Simulation summary

[r2SCAN+rVV10] Sc3Sb2Te in Immm: electron occupation of the 5s subshell per tellurium atom = 1.7, occupied Te 5s band centre relative to E_F = -12.68 eV, electron occupation of the 5p subshell per tellurium atom = 4.7, occupied Te 5p band centre relative to E_F = -4.30 eV
[DFT-r2SCAN] WCrRhIr in Pmmm: volume-normalized absorption cross section of a small nanosphere in water (400–700 nm) = 7.9 μm²/μm³, volume-normalized absorption cross section of a small nanosphere in water (700–1350 nm) = 2.7 μm²/μm³
[r2SCAN+rVV10] Sn2NpRb3Te6 in C2/m: electronic density of states at the Fermi level N(E_F) = 0.34 per eV per atom
[DFT-r2SCAN] Ga2AuMg8 in C2/m: electronic density of states at the Fermi level N(E_F) = 0.32 per eV per atom